Simulation summary

When Al(N(CH3)2)3 adsorbed on Al/Sc-terminated Al3Sc(111) precovered with 5.4 I per nm² (2.03 nm² cell) is calculated with rev-vdW-DF2 (remark: the surface itself rearranges), the shortest N–Al bond length between adsorbate and surface is 2.07 Å, the longest Al-N bond length in the adsorbate is 1.93 Å and the longest C-N bond length in the adsorbate is 1.49 Å.
We ran r2SCAN+rVV10 on ZrCp(NMe2)3 adsorbed on amorphous Al2O3 with 7.2 F per nm² (0.45 intact molecules per nm²) (remark: one small patch, and a learned potential made the glass; the surface is metastable, as it has a lower form; a bond of the surface opens) and found that its shortest bond from adsorbate N to surface Al is 1.94 Å, its largest Δr(Zr–N) upon adsorption is 0.281 Å, its largest Δr(Zr–C) upon adsorption is -0.077 Å and its largest Δr(C–N) upon adsorption is 0.052 Å.
We ran vdW-DF2 on a TDMAT adsorbate on the otherwise clean Al(111) surface (0.91 intact molecules per nm²) (remark: partly dissociated, with a bond stretched by over 18%) and found that its shortest bond from adsorbate N to surface Al is 1.98 Å.